With ωB97M-V/SMD//B3LYP-D4 with no outer waters, we obtain for aqueous [Fe(C2H3N3)(H2O)5]²⁺ (octahedral, quintet, ligand bound by 1 ring N, protonated at ring N; ligand, in any protonation state: 1,2,4-triazole) a Fe partial atomic charge (IAO) of 1.43 e, an intrinsic atomic orbital charge on the 1,2,4-triazole ligand of 0.13 e, an average H2O ligand charge (IAO) of 0.09 e, a partial charge on the most positive H atom from intrinsic atomic orbital analysis of 0.434 e and a Fe spin population of 3.79. Calculations on an O atom (bonded to 2 In and 2 Ga at 1.85 to 2.35 Å) in amorphous ternary oxide containing indium and gallium in a mole ratio of 1 to 1 (melt-quench model no. 2, without defects) with r2SCAN (remark: such values missed their lab check; a learned potential made the glass) yield an oxygen-17 quadrupolar coupling C_Q of -2.04 MHz and a ηQ of 0.31. Calculations on the reaction Cl* + AlMe2* → AlMe2Cl (ligand's removal by a reducing agent's fragment; following AlMe2Cl → AlMe2* + Cl*; the grafted Al is bonded to three Mo of the surface) on Mo(110) surface, no adsorbates or surface termination groups (surface supercell of 1.12 nm²) with r2SCAN+rVV10 (remark: not checked against measurements) yield a reaction energy with products at infinite separation of 2.76 eV, a ΔE_rxn (adsorbed products, before desorption) of 0.48 eV and a desorption energy of the gaseous product of 2.28 eV. With transition-state theory on r2SCAN+rVV10, we obtain for the reaction Mo(C6H6)* + H2 → MoH(C6H6)* + H* (with that H on an atom that held the fragment) on amorphous Al2O3 surface with 7.2 OH groups per nm² after chemisorption of Mo(C6H6)2 as Mo(C6H6)* with elimination of C6H6 (1.11 nm² periodic slab, gas held at 10 Pa) (remark: not checked against measurements; a lower path may exist; one patch of a glass that a learned potential made; the precursor's own reaction is doubtful; the product can fall back, so it assumes a further step that takes 1 s; the saddle may be that of another motion; the slab has a lower form; with estimated vibrations) a log10 of the net rate per site in s⁻¹ at 150 °C, ignoring competing reactions of -21.6, a log10 of the net rate per site in s⁻¹ at 250 °C, ignoring competing reactions of -19.6, a log10 of the net rate per site in s⁻¹ at 350 °C, ignoring competing reactions of -18.2 and a log10 of the net rate per site in s⁻¹ at 450 °C, ignoring competing reactions of -17.3.